Ru₂CsAs₂ (I4/mmm, tetragonal), (101) surface plane, 15.5 Å thick layer; WC (remark: doubtful: it includes the strain energy of another functional's geometry); E_surf 1.14 J m-2
molybdenum trioxide-II (P2₁/m, monoclinic), Pt dopant on a Mo site (Pt_Mo), doped with 12.5% platinum; rVV10; calculated highest occupied to lowest unoccupied eigenvalue gap 0.198 eV
CaNb₂O₆ (calcium metaniobate) (C2/m, monoclinic), (010) surface plane, 3.8 Å thick layer; hybrid DFT (HSE06); calculated direct band gap 4.986 eV
chalcopyrite CuBS₂, Sn dopant on a B site (Sn_B), 1 out of 8; AM05 (remark: doubtful); net μ_spin per cell 0.077 Bohr magnetons; largest atomic spin magnetic moment 0.016 Bohr magnetons
Al₄Ga₂AsSb₅ (C2, monoclinic), Ge dopant on a Sb site (Ge_Sb) (site 2 of 5), 1 out of 15; hybrid DFT (HSE06); substitutional energy 1.21 eV
IrRu₄Sc₆ (Imm2, orthorhombic); DFT (r2SCAN); mean Ru–neighbor distance (8 nearest neighbors) 2.760 angstrom
Cu₄Nb₄TaSi₄ (I4/m, tetragonal), Zn dopant on a Cu site (Zn_Cu), 1 out of 8; DFT (r2SCAN); cell parameter a 10.18 angstrom; unit-cell parameter c 3.602 angstrom; mean dopant–neighbour distance over the 12 closest atoms 2.672 angstrom; ΔV_atom/V_atom 0.582 %
ordered Si₀.₅Sn₀.₅ (P1, triclinic), As dopant on a Sn site (As_Sn) (next to 2 Si and 2 Sn), 1 out of 16; optB88-vdW (remark: doubtful: it includes the strain energy of another functional's geometry); substitutional energy 0.00 eV